{"formula": "InP", "case": "hydrogen in an interstitial position, charge 0, spin 1/2, about C3v symmetry, nucleus: H with 1 P at 1.46 Å, part of the defect, 4.48 Å from the atom with the most spin", "xc": "PBEsol on HSE06 geometries", "remark": "this charge is never the stable one", "isotropic ¹H hyperfine coupling a [MHz]": 190, "axial ¹H hyperfine coupling b (A∥ = a + 2b) [MHz]": 0.96, "net spin on the atom (in its Voronoi cell) [electrons]": 0.103}